{"formula": "clean TiN(100) with adsorbed W(CO)6", "case": "molecular adsorbate, areal density 0.86 nm⁻²", "xc": "vdW-DF2", "shortest bond from adsorbate C to surface Ti [Å]": 2.22}
{"formula": "AlHMe2 adsorbed on bare C54-TiSi2(001)", "case": "molecular adsorbate, areal density 0.64 nm⁻²", "xc": "rev-vdW-DF2", "remark": "the thin slab distorts; the surface is metastable, as it has a lower form; at best metastable, as a reacted form is lower in r2SCAN+rVV10", "shortest bond from adsorbate C to surface Ti [Å]": 2.26}
{"formula": "AlEt3 adsorbed on bare anatase TiO2(101)", "case": "molecular adsorbate, areal density 0.86 nm⁻²", "xc": "r2SCAN+rVV10", "remark": "at best metastable, as a reacted form is lower in r2SCAN+rVV10", "shortest bond from adsorbate C to surface Ti [Å]": 2.46, "shortest bond from adsorbate H to surface Ti [Å]": 2.20, "shortest bond from adsorbate Al to surface O [Å]": 1.82, "largest-magnitude change in Al-C bond length on adsorption (signed) [Å]": 0.142}